{"compound": "triclinic AgBiW2O8", "space_group": "P-1, no. 2", "method": "HSE06", "theoretical band gap [eV]": 2.91}
{"compound": "rhombohedral ordered In0.5Al0.5Sb", "space_group": "R3m, no. 160", "system": "+1.6% strain along the [11-20] axis, no transverse cell relaxation", "method": "HSE06", "theoretical band gap [eV]": 0.92}